First-principles data

At the DFT-HSE06 level, KNbO3 (P4mm) shows a calculated largest gap near E_F of 2.907 eV and a calculated HOMO-LUMO gap of 2.907 eV.
At the DFT (LDA) level, substitutional N on the S site in Ga2SeS (R-3m) (1 in 8) shows a calculated largest gap near E_F of 0.558 eV and a calculated HOMO-LUMO gap of 0.000 eV.
According to DD-r2SCANH, a neutral Hf vacancy in Zn2HfO4 (Imma) (28-atom cell) has a calculated largest gap near E_F of 1.618 eV, a calculated HOMO-LUMO gap of 0.000 eV, a total spin magnetic moment of the cell of 4 μ_B and a maximum local spin moment of 0.767 μ_B.
Experiment gives undoped HgTe (phase not stated) a band gap of 0.0 eV (zero-gap material). According to DFT-HSE06, substitutional Pt on the Hg site in cinnabar-type HgTe (1 in 12) has a calculated largest gap near E_F of 0.754 eV and a calculated HOMO-LUMO gap of 0.754 eV.